Simulation summary

According to RPBE, Rh self-diffusion along the coincidence interface of Rh(111) with Ti(0001) (16:13 coincidence cell, rotation angle 13.9°, Ti strained by 1.6% and 1.6%) (remark: the same calculation in r2SCAN missed its lab check; an idealized interface; metastable, as the host can rebuild around the defect; the defect probably lies lower away from the interface; a lower path may exist) has an activation energy difference relative to bulk diffusion, along the easiest direction of -0.56 eV.